Calculated properties

At the DFT-HSE06 level, a H<sub>i</sub>-Zn<sub>Ga</sub> pair in gallium phosphide (GaP) (charge -1, spin 1/2, about Cs symmetry, nucleus: H with 1 P at 1.51 Å, part of the defect, 4.08 Å from the atom with the most spin) (remark: this charge is never the stable one) shows a ¹H HFC A<sub>xx</sub> (principal value of smallest magnitude) of 404 MHz, a ¹H A-tensor principal component of second-largest magnitude of 405 MHz and a ¹H principal hyperfine coupling constant (largest in magnitude) of 406 MHz.